Computed values

formula	case	functional	remark	most stable defect charge state at the valence-band edge of 4H-SiC [e]	equilibrium charge state at E_F = E_C in 4H-SiC [e]
Si dangling bond (backed by three C) with P in place of the Si near the interface of nitrided SiO2 on the polar faces of 4H-SiC	0.7 Å deep on the 4H-SiC side of interface 1, nitrided SiO₂/Si-face 4H-SiC(0001)	HISS	one site in one model; shallow levels aren't counted	2	0.00
C_i near the Al₂O₃/4H-SiC(0001) interface	0.5 Å from interface 2 on the amorphous Al₂O₃ side, C face (0001̄) of 4H-SiC, q = +2: 1 C + 3 Si bonds, q = -4: 2 Al + 1 C + 1 Si bonds	TASK	one site in one model; shallow levels aren't counted; includes a wider rearrangement of the stack; involves a charge that breaks a bond of the interface's own; the defect moves or rebonds away from this site; its depth differs with its charge	2	-4